First-principles data

formula & symmetry & system & method & remark & result \\
\hline
organosilica glass (SiCOH) with Si:CH3 = 3:2 (model composition Si$_{27}$C$_{18}$O$_{45}$H$_{54}$) & - & reaction Si-CH3 + H2S → Si-SH + CH4 of one molecule with one Si-CH3 bond, attack on Si bonded to 3 O and 1 C, cleaving one typical 1.84 Å bond to C that carries 3 H and 1 Si, at 111°, 111° and 111° to that bond & transition-state theory on r2SCAN+rVV10 & not checked against measurements; the glass is a bond-switching model; no tunnelling or back reaction & log10 prefactor (s⁻¹, incl. ZPE term, 25 °C) 13.5; decadic logarithm of the rate coefficient in s⁻¹ for a molecule in the site neighbouring the bond at 400 °C -4.8; decadic logarithm of the rate in s⁻¹, normalised per bond, with the dissolved molecules in equilibrium with 1 bar of gas at 400 °C -11.9; log10 prefactor (s⁻¹, incl. ZPE term, 400 °C) 12.8; decadic logarithm of the rate coefficient in s⁻¹ for a molecule in the site neighbouring the bond at 900 °C 2.5; decadic logarithm of the rate in s⁻¹, normalised per bond, with the dissolved molecules in equilibrium with 1 bar of gas at 900 °C -4.4 \\
gallium mononitride & - & Mg$_\text{Ga}$-B$_\text{Ga}$, in the q = -1 charge state & r²SCAN & - & Bader atomic charge at a single N site (distance to defect centre: 1.0 Å) -1.88 e; average partial charge from Bader analysis of 2 nitrogen atoms 2.3 Å away from the defect center -1.71 e; average partial charge from Bader analysis of 2 nitrogen atoms 2.6 Å away from the defect center -1.72 e; Bader atomic charge at a single Ga site (distance to defect centre: 2.6 Å) 1.59 e; average partial charge from Bader analysis of 3 gallium atoms 2.7 Å away from the defect center 1.59 e; Bader atomic charge at a single N site (distance to defect centre: 3.1 Å) -1.72 e \\
wurtzite ZnO & P63mc & vacancy on O's site, neutral, averaged over directions & r2SCAN + T-matrix and Boltzmann transport & this method missed its lab check; a lower structure may have been missed; this charge state may not be the stable one & defect concentration at which κ$_{latt}$(300 K) is 10% below its defect-free value 1.9e+19 cm⁻³; defect concentration at which κ$_{latt}$(300 K) is 50% below its defect-free value 3.1e+20 cm⁻³ \\
one additional N atom incorporated in an amorphous W$_2$N matrix & - & ZPE-uncorrected, 1.91, 1.92 and 2.00 Å from nearby tungsten atoms, at the highest TS of one cell's lowest-barrier percolating path & PBEsol on rescaled r2SCAN geometries & not checked against measurements; the glass itself settled at a site, which makes this unsure; the glass itself settled at a saddle, which makes this unsure; exchange with the host's own atoms wasn't searched, and may be easier; for H in metallic glasses such barriers are mostly above the measured ones; a learned potential made the glass & diffusion energy barrier 3.31 eV \\
monoclinic (P21/c) ZrO2 with Ge on 12.5% of the cation sites, with the dopants clustered on neighbouring sites & - & stress-free, Zr28Ge4O64 cell & HSE06 on r2SCAN+rVV10 geometries & not checked against measurements; the monoclinic phase is strongly distorted & HOMO energy relative to the polar Pca2_1 phase, anion-aligned 0.06 eV; E$_{CBM}$ − E$_{CBM}$(polar Pca21 phase), aligned at the anions -0.08 eV \\
clean TiN (100) facet & - & reaction AlMe2(OiPr) → AlMe2* + OiPr* (AlMe2(OiPr) = isopropoxodimethylaluminium), A = 1.16 nm² per cell & r2SCAN+rVV10 & this method missed its lab check on barriers & activation barrier relative to the adsorbed state 2.17 eV; apparent barrier (transition state vs. separated reactants) -0.72 eV \\
SiH$_4$ on a free-standing WS$_2$ monolayer & - & adsorbed as the whole molecule, 0.72 per square nanometre & rev-vdW-DF2//r2SCAN+rVV10 & not checked against measurements & adsorption energy (negative if bound) -0.19 eV \\
a-Si$_3$N$_4$ with 4.3 NH$_2$/nm² and 4.3 NH/nm² & - & Si2H6 adsorbed, A = 1.16 nm² per cell & optB88-vdW//r2SCAN+rVV10 & not checked against measurements; one patch of a glass that a learned potential made; the slab has a lower form & E$_{ads}$ of the molecule (negative = bound) -0.60 eV \\
gaseous Cu(hfac)2(OH2) & - & hfac: hexafluoroacetylacetonato & PBE0-D3(BJ) & - & r$_{min}$(Cu–O), centre to ligand 1.925 Å; d$_{max}$(Cu-O), center to ligand 2.363 Å; IAO net atomic charge on the central copper atom 1.32 e; atoms-in-molecules (AIM) charge of the central Cu atom 1.31 e \\
SiF(CH$_3$)$_2$(ads) → Si(CH$_3$)$_2$(ads) + F(ads) on the Mo(110) surface & - & - & harmonic transition-state theory on RPBE//rev-vdW-DF2 & - & log10 of the rate constant of the forward reaction in s⁻¹ at 200 °C 7.2; log10 of the rate constant of the forward reaction in s⁻¹ at 300 °C 8.3; log10 of the rate constant of the forward reaction in s⁻¹ at 400 °C 9.0; lg(k$_{rev}$/s⁻¹) at 300 °C, site-normalised, unit coverages 8.7 \\
free-standing graphene sheet with a six-atom vacancy (one ring), N substituted at its 6 edge sites and one CH$_4$ molecule on top & - & - & HSE06-D3(BJ) on r2SCAN+rVV10 geometries & r2SCAN+rVV10 missed its lab check on the few such cases measured; the molecule can also react with the sheet & physisorption energy E$_{phys}$ (negative if exothermic) -0.184 eV \\
amorphous InGaZnO4 of low density (5.53 g/cm³) & - & O atom (neighbours Zn at 1.95 Å (which has 5 O), Zn at 1.99 Å (4 O), Zn at 2.15 Å (4 O), In at 2.15 Å (6 O); 3.72 Å from the defect) at an O vacancy holding one H (charge -1; as H on metal; the missing O was bonded to 1 In, 1 Ga and 2 Zn; nearest metals Ga at 1.9 Å, Zn at 2.0 Å, In at 2.2 Å, Zn at 2.7 Å and Ga at 3.5 Å) & r2SCAN ΔSCF & not checked against measurements; a learned potential made the glass; it may ionize in a larger cell; metals trap two of the electrons, and in HSE06 such forms are almost never as stable as charge +1; without the cell's charged background, about 0.2 eV higher per unit of positive charge & O 1s core-level binding energy shift relative to the O average in the defect-free film -0.61 eV \\
dissociation of adsorbed Al(Me-amd)I2 into adsorbed AlI$_2$ and adsorbed Me-amd on the Al/Rh-terminated (110) surface of RhAl & - & Me-amd: N,N'-dimethylacetamidinate & RPBE//rev-vdW-DF2 & this method puts whole depositions too far uphill; a bond is so stretched that an adsorbate may be little more than its pieces; a pose with a barely broken bond is lower & reaction energy at infinite separation of the adsorbed species 1.18 eV \\
clean (110) facet of W & - & reaction Hf(MeCp)2Me(OMe) → C14H19HfO* + H* (by C-H scission; Hf(MeCp)2Me(OMe) = methoxo(methyl)bis(methylcyclopentadienyl)hafnium) at a full inhibitor layer of trimethoxy(propyl)silane (bound by Si(nPr)(OMe)3 → SiC5H13O2* + CH2O* + ½ H2; 2.0 per nm²), 1.48 nm² slab cell, gas phase at 10 Pa & transition-state theory on r2SCAN+rVV10 & not checked against measurements; a product has no bond to the surface, and might desorb; assumes that the H is carried off; the reference layer relaxed to a lower form; with estimated vibrations & base-10 logarithm of the per-site net rate in s⁻¹ at 150 °C, assuming no competing reactions -12.4; base-10 logarithm of the per-site net rate in s⁻¹ at 250 °C, assuming no competing reactions -10.8; base-10 logarithm of the per-site net rate in s⁻¹ at 350 °C, assuming no competing reactions -9.8 \\
aluminium nitride & - & Ru$_\text{Al}$, spin-polarized, total moment 0 μB at charge state +1 and 1 μB at charge state 0 & HISS & such barriers missed their lab check, and real ones can be far lower & nonradiative electron capture barrier in the Marcus approximation, charge state +1 before capture 2.13 eV; classical hole trapping barrier from configuration-coordinate potential energy curves, defect charge 0 before capture 1.64 eV; Marcus activation energy for hole capture by the defect in charge state 0 1.40 eV \\
m-ZrO$_2$($\bar{1}$11), initially bare, θ(HF) = 6.8 nm⁻² & - & surface area of 1.33 nm² per cell & r2SCAN+rVV10 & a rebuilt layer, which a real surface needn't reach; from a provisional projection & avg. ICOHP (Zr–O back bonds, intact), before modification, surface Zr binding 1 added F -3.97 eV; mean ICOHP of remaining zirconium–oxygen back bonds after the modification at surface Zr attached to 1 added F -3.97 eV \\
[WO$_2$(OH)$_2$(H$_2$O)$_2$](aq) + C$_6$H$_5$NO$_2$ ⇌ [WO$_2$(C$_6$H$_4$NO$_2$)(OH)(H$_2$O)](aq) + 2 H$_2$O & - & ligand, in any protonation state: picolinate & r2SCAN-D4/SMD//B3LYP-D4 with 12 explicit outer waters & not checked against measurements, and ωB97M-V/SMD's mean absolute error on binding constants is 1.8 log units & decimal logarithm of the equilibrium constant K at 25 °C -0.8 \\
unsupported 4-cation-layer slab model of the rutile (P42/mnm) GeO$_2$ (101) surface & - & before adsorption & r2SCAN+rVV10 & not checked against measurements & average bond length in cation layer 1 from the surface (averaged over both surfaces) 1.812 Å; average bond length in cation layer 2 from the surface (averaged over both surfaces) 1.886 Å \\
fivefold-coordinated site on ScF$_3$(100) & - & reaction Sc* + 3 F* + HBr(g) → Sc vacancy + ScF2Br(g) + HF(g) at a top Sc atom (originally bonded to 5 F), surface area of 1.62 nm² per cell & HSE06-D3(BJ)//r2SCAN+rVV10 & r2SCAN+rVV10 missed its lab check on which materials etch; the vacancy's form may be peculiar to r2SCAN+rVV10 & energy of the overall reaction per atom removed 5.83 eV \\
the reaction Cu(hfac)* → Cu(CF3C(O)CC(CF3)O)* + H* on Al-terminated θ-CuAl2(001) & - & hfac: hexafluoroacetylacetonate & RPBE//rev-vdW-DF2 & the barrier may be too low, as DFT didn't follow the whole path & energy barrier for the surface reaction from the adsorbed initial state 2.18 eV \\
gaseous ZnMe(SiH3) & - & - & PBE0-D3(BJ) & - & interatomic distance between the central zinc atom and the carbon atom of the ligand 1.936 Å; interatomic distance between the central zinc atom and the silicon atom of the ligand 2.356 Å; IAO net atomic charge on the central zinc atom 1.07 e; atoms-in-molecules (AIM) charge of the central Zn atom 0.55 e \\
amorphous In-Ga-Zn-O (In:Ga:Zn = 3:1:1) & - & O atom (of a hydroxyl; neighbours Ga at 2.04 Å (which has 5 O), In at 2.28 Å (5 O), In at 2.34 Å (6 O); H at 0.979 Å; 0.98 Å from the defect) at interstitial H (charge +1; as a hydroxyl; nearest metals Ga at 2.5 Å, Zn at 2.6 Å, In at 2.7 Å, In at 2.9 Å and In at 3.1 Å), broadened by 1 eV, energy scale aligned to the experimental peak of ZnO & r2SCAN with a full core hole & not checked against measurements; a learned potential made the glass & cross section at the 1st of 2 maxima in the O K-edge NEXAFS spectrum 1.43 Mb; σ$_{peak}$ (O K-edge, 2nd of 2 peaks) 1.07 Mb \\
indium zinc oxide (amorphous, 1 In per 5 Zn) & - & O atom (bonded to 1 In and 3 Zn; 2.48 Å from the defect) at interstitial H (charge -1; as H on metal; nearest metals Zn at 1.7 Å, Zn at 1.9 Å, Zn at 2.3 Å, Zn at 2.6 Å and Zn at 3.1 Å) & HSE06 on r2SCAN geometries & such values missed their lab check; a learned potential made the glass; usually not the lowest form at this charge & ¹⁷O QCC (C_Q) 2.65 MHz \\
zincblende GeSi & F$\bar{4}$3m, cubic & In$_\text{Si}$, ordered host, defect in charge state -1 & GGA-PBEsol & - & onsite force constant Φ$_{ii}$ of the indium atom along any direction 10.3 eV/Å² \\
dissociative electron capture by PH to give P + H⁻ in the gas phase & - & - & B2GP-PLYP-D3(BJ)//ωB97X-D3(BJ) & not checked against measurements & thermochemical reaction threshold ΔE(0 K) 2.48 eV \\
gas-phase reaction TaF5 + H2O → TaF4(OH) + HF & - & - & ωB97M-V//PBE0-D3(BJ) & not checked against measurements & ΔrH(298 K) 24.5 kJ mol⁻¹; Δ$_r$G (298 K, 1 bar) 22 kJ mol⁻¹; Δ$_r$G (500 K, 1 bar) 20 kJ mol⁻¹; Δ$_r$G (700 K, 1 bar) 18 kJ mol⁻¹ \\
O_i in a-Ga-Zn-O (Ga:Zn = 1:2) & - & site whose relaxed q = 0 state is a peroxy group, bonds in Å: first O to Ga 1.89 and Zn 1.98, second O to Zn 1.96 and 1.98 & DD-PBE0 & a learned potential made the glass; not checked against measurements, and a related check on crystals missed; a single hole may be bound too weakly; one site in one model & trap depth E$_c$ − E$_t$ (0/−) 1.65 eV; trap depth E$_c$ − E$_t$ (−/2−) 1.99 eV; trap level E$_t$ − E$_v$ (0/−) 2.49 eV; trap level E$_t$ − E$_v$ (−/2−) 2.15 eV \\
first transition state in the aqueous cleavage of the Si-C bond of Si(OH)3-CH2Si(OH)3 (a cluster model of SiC or SiCO) by OH⁻ & - & 3 further explicit waters, etchant at 1 mol/L, associative path; at this point: Si-O forms and H transfer & ωB97M-V/SMD//B3LYP-D4 & - & Si-C Wiberg bond order (bond to the leaving group) 0.74; IAO net charge q(Si) of the central atom 1.78 e; intrinsic atomic orbital (IAO) charge of the departing carbon -1.19 e; forming-bond Si–O Wiberg index 0.38 \\
gaseous HOBr & - & name: hypobromous acid & ωB97X-D3(BJ) & - & zero-point vibrational energy 0.355 eV \\
amorphous In-Ga-Zn-O (In:Ga:Zn = 2:1:1) & - & In atom (bonded to 6 O; 2.87 Å from the defect) at interstitial H (charge +1; as a hydroxyl; nearest metals In at 2.6 Å, Ga at 2.6 Å, In at 2.7 Å, Ga at 2.8 Å and In at 2.8 Å) & HSE06 on r2SCAN geometries & such values missed their lab check, which had only other elements; a learned potential made the glass & ¹¹⁵In C_Q -389 MHz \\
Ruddlesden-Popper Sr3Zr2O7 & - & (001) film at +2% biaxial strain, space group Cmc21, the ideal Ruddlesden-Popper cell's axes a ≤ b & GGA-PBEsol & not checked against measurements; the cell is polar, so this may be a frozen ferroelectric's response & polarization estimated from nominal ionic charges 9.1 μC/cm² \\
amorphous HfO2 with 6.7 OH per nm² & - & tetrakis(dimethylamido)hafnium adsorbed on a full inhibitor layer of bis(dimethylamino)dimethylsilane (bound by SiMe2(NMe2)2 + H* → SiC4H12N* + C2H7N; 1.7 per nm²), less one molecule per cell,, 1.19 nm² cell, gas at 10 Pa & transition-state theory on r2SCAN+rVV10 & not checked against measurements; one patch of a glass that a learned potential made; with estimated vibrations & log₁₀ of the equilibrium fractional surface coverage of the undissociated molecule at 250 °C, reactions excluded -2.1 \\